Computed values

| crystal | symmetry | theory | density of states within about 0.2 eV of the Fermi energy [states/eV per atom] |
|---|---|---|---|
| SnNbHfS₆ | Cm | HSE06+D3(BJ) | 0.179 |